Computed values

* ReTeSCl4 (I-4): r2SCAN+rVV10 distance to the next valence band 0.00 eV